| formula | symmetry | system | theory | remark | result |
|---|---|---|---|---|---|
| La₂NiO₆Pt | No. 12 | Al incorporated on the Ni sublattice, 1 in 4 | r2SCANh | not the ground state | calculated largest energy gap near the Fermi level 1.901 eV; net spin magnetic moment per cell 5 μB; maximum local spin moment 1.675 μB |
| RhY₃Zn₂ | No. 123 | - | SCAN | - | average DOS within approximately ±0.4 eV of the Fermi level 0.629 states/eV per atom |
| Sb2OS2 | Cmc21 | (100) surface, 7.7 Å film | HSE06 | - | surface energy σ 0.18 J m-2 |
| Al₂Ir | No. 63 | - | MACE-MPA-0 (machine-learned potential) | without LO-TO splitting | highest Γ-point phonon frequency 429 1/cm |